Calculated properties

crystal & symmetry & case & theory & remark & result \\
\hline
Fe4Pd3Ni & I4/mmm & +1.6% isotropic strain within the (001) plane & SevenNet-l3i5 (machine-learned potential) & - & mean atomic volume 13.6 A^3/atom \\
ZrCo2SiGe & I4mm & - & PET-OMat-S (machine-learned potential) & - & mean atomic volume 14.1 A^3/atom \\
AgSn2Se3 & C2/m & C2/m configuration & WC & doubtful: it includes the strain energy of another functional's geometry & energy relative to the Immm ordering 1.812 meV/atom \\
SrIn & Cmcm & - & DFT-PBEsol & - & average DOS within approximately ±0.2 eV of the Fermi level 0.546 states/eV per atom; Fermi-surface average of v_F 5.231 10⁵ m/s; G_Hill 17.23 GPa; Hill Young's modulus E_H 43.11 GPa; total-energy difference E − E_R-3m -114.7 meV/atom; ν_VRH 0.251 \\